Formula & Case & Method & Remark & Si 2p core-level shift (CLS) referenced to the same atom in the defect-free cell [eV] \\
\hline
SiO2 on 4H-SiC(11-20) & Si atom (bonded to 2 O at 1.60 to 1.90 Å, 1 C at 1.90 Å and 1 Si at 2.44 Å; 1.6 Å from the defect's centre; 0.6 Å into the amorphous SiO2 from the interface) at an O vacancy with added H (charge +1; 0.7 Å into the amorphous SiO2 from the interface) in a stack & HSE06 ΔSCF & atoms' shifts narrowly missed their lab check; one small model of the interface; the passivant doesn't stay bonded at the defect; the frozen core made Si's shifts 12% too large in test molecules & 0.65 \\
SiO$_2$ on Si(001) under 1.5% biaxial tensile strain & Si atom (bonded to 3 Si at 2.36 to 2.40 Å; 2.1 Å from the defect's centre; 3.4 Å into the Si from the interface) at a Si vacancy (charge 0; 2.1 Å into the Si from the interface) in a stack & HSE06 ΔSCF & atoms' shifts narrowly missed their lab check; one small model of the interface; atoms move off their sites; the frozen core made Si's shifts 12% too large in test molecules & -0.44 \\